Simulation summary

At the HSE06 level, the (010) surface plane of Y6CSe3S2 in #12 (5.8 Å thick) shows a density of states within about 0.2 eV of the Fermi level of 0.412 states/eV per atom.
According to PBEsol, the (101) surface plane of La3V2N6 in #139 (11.4 Å thick) has a work function of 3.18 eV.
According to LDA, mercury replacing antimony (Hg_Sb) in Sn2Sb2STe4 in #164 (substitution level 1/8) has a calculated widest gap near the Fermi level of 0.351 eV and a calculated gap between filled and empty levels of 0.000 eV.
According to HSE06, a neutral rubidium vacancy (V_Rb) in Rb2NaNbOF5 in #107 (30-atom supercell, referenced to the pure elements) (remark: doubtful: it includes the strain energy of another functional's geometry) has a formation energy of 0.82 eV.